Task: estimate the MACE-MPA-0 (machine-learned potential) result for Ga₂AlAuLa (Imm2).
Answer: ΔEf -0.69 eV atom⁻¹

Q: What does TM give for CoRuHfSc (P4mm)?
A: The magnetic moment is 0.08 μ_B/atom.

Task: estimate the rVV10 result for a freestanding sheet of BSe (2L, θ = 180°, Se atop Se).
Answer: computed electronic band gap 2.43 eV

Q: What does SG4 give for PtSnZr₂ (Amm2) (SL with (m, n) = (1, 1))?
A: The volume per atom is 20.5 A^3/atom.

Q: What does PBEsol give for W₂SiGe₃ (Amm2)?
A: The electronic density of states near the Fermi level (within about 0.4 eV) is 0.237 states/eV per atom, the shear modulus (VRH average) is 159.8 GPa, the Hill-averaged Young's modulus is 379.1 GPa, the Poisson's ratio (Voigt–Reuss–Hill average) is 0.186, the longitudinal wave speed cL in a polycrystal is 5.952 km/s and the polycrystalline transverse sound velocity is 3.696 km/s.

Task: estimate the PET-OMat-S (machine-learned potential) result for AlCoBe₄ (F-43m).
Answer: ΔEf -0.34 eV atom⁻¹

Q: What does HSE06+BSE give for delafossite AgAlO2 (R-3m)?
A: The Eb (lowest direct exciton) is 0.393 eV, the E_opt (first bright exciton) is 3.914 eV and the refractive index at λ = 589 nm from the Bethe–Salpeter equation is 2.466.

Task: estimate the r2SCAN result for MoCrP₂ (P-3m1) (SL with (m, n) = (3, 3)).
Answer: electronic density of states near the Fermi level (within about 0.4 eV) 0.506 states/eV per atom

Q: What does MACE-MPA-0 (machine-learned potential) give for CoTeS (Pmn21)?
A: The ΔEf is -0.25 eV atom⁻¹.

Task: estimate the EAM (force field) result for Ni₂Co₃Fe₃ (P2/m) (SL with (m, n) = (1, 1)).
Answer: shear modulus (VRH average) 51.26 GPa, Hill-averaged Young's modulus 138.1 GPa, Poisson's ratio (Voigt–Reuss–Hill average) 0.347, longitudinal wave speed cL in a polycrystal 5.072 km/s, polycrystalline transverse sound velocity 2.454 km/s and Debye temperature from elastic wave velocities 366.4 K

Task: estimate the PET-OMat-S (machine-learned potential) result for CoTiB₃ (Cmcm).
Answer: ΔEf -0.74 eV atom⁻¹

Q: What does PBEsol give for HgIn₄SeTeS (Pm) (SL with (m, n) = (2, 2))?
A: The volume per atom is 25.5 A^3/atom.